Computed values

At the r2SCAN+rVV10 level, amorphous Si76Al24 oxynitride with 16% N (remark: a learned potential made the glass) shows an ε∞ of 2.60 and a static permittivity εs of 5.59.